ilmenite-type CoMnO<sub>3</sub> by r2SCAN -> density ρ 5.68 g/cm³, decomposition energy (negative if stable) -2 meV atom⁻¹, cohesion energy 5.03 eV/atom
Sb<sub>2</sub>Sc<sub>3</sub>Se (space group Immm) by r2SCAN -> density ρ 5.32 g/cm³, decomposition energy (negative if stable) 20 meV atom⁻¹, cohesion energy 4.63 eV/atom, N(E<sub>F</sub>) 0.37 per eV per atom
BiGaSn<sub>2</sub> (space group I-42d) by r2SCAN -> density ρ 6.33 g/cm³, decomposition energy (negative if stable) 50 meV atom⁻¹, cohesion energy 2.87 eV/atom, N(E<sub>F</sub>) 0.09 per eV per atom
CsPd2Sb (space group Pmmn) by r2SCAN+rVV10 -> density ρ 6.73 g/cm³, decomposition energy (negative if stable) 5 meV atom⁻¹, cohesion energy 3.60 eV/atom, N(E<sub>F</sub>) 0.45 per eV per atom